Computed values

A Si interstitial in Si (charge +1, spin 1/2, about C3v symmetry, nucleus: Si with 5 Si at 2.35 to 2.47 Å, 2.41 Å from the atom with the most spin, mean of 3 alike) was studied in HSE (remark: this charge is never the stable one; the isotropic part lacks core polarization), where its ²⁹Si HFC A_xx (principal value of smallest magnitude) equals -38.5 MHz, its intermediate-magnitude principal value of the ²⁹Si hyperfine tensor equals -39.2 MHz and its largest-magnitude principal value of the ²⁹Si hyperfine tensor equals -48.6 MHz.